First-principles data

We ran HSE06 + spin-orbit coupling on holes in K2PtBr4 (potassium platinum bromide) in P4/mmm and found that its Seebeck coefficient at 300 K (doping 1e+18 per cm³) is 634 μV/K, its Seebeck coefficient at 300 K (doping 1e+19 per cm³) is 437 μV/K, its Seebeck coefficient at 300 K (doping 1e+20 per cm³) is 245 μV/K and its Seebeck coefficient at 300 K (doping 1e+21 per cm³) is 92 μV/K. When Rb2Mn3Se4 (rubidium manganese selenide) in Ibam is calculated with r2SCAN+rVV10 and HSE06, the highest polar longitudinal frequency is 262 cm-1. When YCu3S3 (yttrium copper sulfide) in P-31m is calculated with r2SCAN (remark: without LO-TO splitting), the top optical phonon is 339 cm-1. When electrons in Ca2ScTaO6 (calcium scandium tantalum oxide) in P21/c is calculated with r2SCAN + spin-orbit coupling, the Seebeck coefficient at 300 K (doping 1e+18 per cm³) is -500 μV/K, the Seebeck coefficient at 300 K (doping 1e+19 per cm³) is -307 μV/K, the Seebeck coefficient at 300 K (doping 1e+20 per cm³) is -154 μV/K and the Seebeck coefficient at 300 K (doping 1e+21 per cm³) is -85 μV/K.